Calculated properties

Q: What does hybrid DFT (HSE06) give for a pair made of a substitutional nitrogen atom and a substitutional gold atom in diamond cubic Si (charge -1, spin 1/2, about Cs symmetry, nucleus: Au with 3 Si at 2.36 to 2.38 Å, part of the defect and with the most spin)?
A: The net spin on the atom (in its Voronoi cell) is 0.208 electrons, the net s spin on the atom (in its PAW sphere) is -0.004 electrons, the net p spin on the atom (in its PAW sphere) is 0.086 electrons and the net d spin on the atom (in its PAW sphere) is 0.052 electrons.

Q: What does PBEsol on HSE06 geometries give for the nickel interstitial in 4H-SiC (4H polytype, charge +2, spin 1, about C3v symmetry, nucleus: Si with 4 C at 1.85 to 1.94 Å and 1 Ni at 2.56 Å, 2.56 Å from the atom with the most spin, mean of 3 alike)?
A: The net spin on the atom (in its Voronoi cell) is 0.006 electrons.

Q: What does r2SCAN on HSE06 geometries give for a pair made of a vacant oxygen site and a fluorine-on-oxygen substitution in monoclinic HfO₂ (charge -2, spin 1/2, on the O site with 4 Hf at a mean 2.20 Å and the O site with 3 Hf at a mean 2.08 Å, about C1 symmetry, nucleus: F with 3 Hf at 2.11 to 2.25 Å, part of the defect, 3.77 Å from the atom with the most spin)?
A: The net spin on the atom (in its Voronoi cell) is 0.001 electrons.